{"formula": "B2 NiMn", "sg": "Pm-3m", "xc": "PBE", "density of electronic states g(E) within roughly 0.4 eV on either side of the Fermi level [states/eV per atom]": 0.744, "degree of spin polarisation around E_F [%]": -44.11, "largest atomic spin magnetic moment [μB]": 3.356}
{"formula": "monoclinic C4Hf2TiW", "sg": "C2/m", "case": "neutral tungsten vacancy defect, periodic cell with 32 atoms", "xc": "PBE", "density of electronic states g(E) within roughly 0.4 eV on either side of the Fermi level [states/eV per atom]": 0.259}
{"formula": "tetragonal BiLa4Sb", "sg": "I4mm", "case": "arsenic-for-antimony substitution, on 1 of 5 sublattice sites", "xc": "r2SCAN", "density of electronic states g(E) within roughly 0.4 eV on either side of the Fermi level [states/eV per atom]": 1.072}
{"formula": "ZnAg3", "sg": "P63/mmc", "xc": "PBEsol", "remark": "doubtful", "density of electronic states g(E) within roughly 0.4 eV on either side of the Fermi level [states/eV per atom]": 0.252}